Computed values

formula	case	theory	remark	result
a free-standing (111) film of 6 cation layers cut from monoclinic (P21/c) HfO2	bare, doped with 2 La for Hf and 1 O vacancy per 49 Å² cell, dopants in the second cation layer	LDA on r²SCAN+rVV10 geometries	not checked against measurements	energy to incorporate lanthanum from hexagonal La₂O₃ while expelling monoclinic HfO₂ 0.139 eV per La; doping-induced change in the vacuum level difference (dopant-side surface minus opposite surface) -0.80 eV
free-standing (010) slab of polar orthorhombic (Pca21) Hf₀.₅Zr₀.₅O₂ with 6 cation layers	polar axis c, Hf and Zr in alternate planes, 2×1 cell, bare, doped with 1 La for Hf and 1 interstitial H per 53 Å² cell, dopants in the second cation layer	LDA on r²SCAN+rVV10 geometries	not checked against measurements	E_sol vs. La₂O₃ (hexagonal, consumed), H₂O (consumed) and HfO₂ (monoclinic, released) -1.286 eV per La; doping-induced change in the vacuum level difference (dopant-side surface minus opposite surface) -0.03 eV
free-standing ZrO₂ slab (parent phase: monoclinic P21/c, orientation: (001), cation layers: 6)	1 La_Zr and 1 H_i in a bare 2×1 cell of 54 Å², dopants in the first cation layer	r²SCAN+rVV10	not checked against measurements	E_sol vs. La₂O₃ (hexagonal, consumed), H₂O (consumed) and ZrO₂ (monoclinic, released) -2.043 eV per La; doping-induced change in the vacuum level difference (dopant-side surface minus opposite surface) -1.06 eV